Simulation summary

Calculations on gaseous Sc(SMe)3 (name: tris(methanethiolato)scandium) with ωB97X-D3(BJ) yield a zero-point vibrational energy (ZPVE) of 3.203 eV.
With ωB97X-D3(BJ), we obtain for gaseous Zr(NHtBu)(OMe)3 (name: (tert-butylamido)trimethoxozirconium) a zero-point vibrational energy (ZPVE) of 7.147 eV.
Calculations on gaseous CoF(iPr-amd) (name: (N,N'-diisopropylacetamidinato)fluorocobalt) with ωB97X-D3(BJ) yield a zero-point vibrational energy (ZPVE) of 6.732 eV.
Calculations on gaseous ScCl2(NHtBu)⁺ (doublet, rearranged, cation of: (tert-butylamido)dichloroscandium) with ωB97X-D3(BJ) yield a zero-point vibrational energy (ZPVE) of 3.809 eV.